DFT results

At the transition-state theory on optB88-vdW//r2SCAN+rVV10 level, the reaction Ru(EtCp)* + H2 → RuH* + EtCpH on methylated amorphous SiO2 (a model of SiOCH), with 2.8 Si-CH3 and 1.4 OH per nm², carrying the product of O-H* + Ru(EtCp)(NC4H4) → O-Ru(EtCp)* + pyrrole (in-plane cell area 1.45 nm², pressure of the gas 10 Pa) (remark: not checked against measurements; from a constrained structure, not a true saddle; one patch of a glass that a learned potential made; the adsorbed and transition states count from slightly different forms of the surface; the reference surface relaxed to a lower form; the slab may have a lower form; with estimated vibrations) shows a Arrhenius activation energy of the reaction from the adsorbed state (250 °C) of 1.09 eV and a log10 of the rate constant of the reaction from the adsorbed state in s⁻¹ (250 °C) of 2.5.

At the transition-state theory on rev-vdW-DF2//r2SCAN+rVV10 level, the reaction O-H* + Ru(EtCp)2 → O-Ru(EtCp)* + EtCpH (Ru(EtCp)2 = bis(ethylcyclopentadienyl)ruthenium) at a full inhibitor layer of 3-hexyne (bound by hexyne + H* → C6H11*; 2.8 per nm²), less one molecule per cell, on (0001) surface of wurtzite CoO bearing 5.7 bridging OH groups per square nanometre, representing cobalt native oxide (in-plane cell area 1.40 nm², pressure of the gas 10 Pa) (remark: not checked against measurements; this method nearly closes the oxide's gap; with estimated vibrations) shows a log10 of the net rate per site in s⁻¹, ignoring competing reactions (150 °C) of -23.6, a log10 of the net rate per site in s⁻¹, ignoring competing reactions (250 °C) of -19.3 and a log10 of the net rate per site in s⁻¹, ignoring competing reactions (350 °C) of -16.4.

At the transition-state theory on optB88-vdW//r2SCAN+rVV10 level, GaCl3 adsorbed on a full inhibitor layer of (dimethylamino)trimethylsilane (bound by SiMe3(NMe2) + H* → SiC3H9* + C2H7N; 2.5 per nm²) on amorphous HfO2 film surface with an areal OH density of 6.7/nm² (1.19 nm² supercell) (remark: not checked against measurements; one patch of a glass that a learned potential made; with estimated vibrations) shows a Arrhenius activation energy of molecular desorption (250 °C) of 1.76 eV, a log10 of the rate constant of molecular desorption in s⁻¹ (150 °C) of -2.8, a log10 of the rate constant of molecular desorption in s⁻¹ (250 °C) of 1.2 and a log10 of the rate constant of molecular desorption in s⁻¹ (350 °C) of 4.0.

According to transition-state theory on HSE06-D3(BJ)//r2SCAN+rVV10, tricarbonyl(trimethylenemethane)ruthenium adsorbed on a full inhibitor layer of bis(dimethylamino)dimethylsilane (bound by SiMe2(NMe2)2 + H* → SiC4H12N* + C2H7N; 2.0 per nm²), less one molecule per cell, on amorphous MoO3 with 4.1 OH per nm² (a model of molybdenum's native oxide) (1.46 nm² cell, gas at 10 Pa) (remark: not checked against measurements; one patch of a glass that a learned potential made; the reference layer relaxed to a lower form; with estimated vibrations) has a log10 of the equilibrium fractional coverage by the intact molecule, ignoring reactions (250 °C) of -5.1.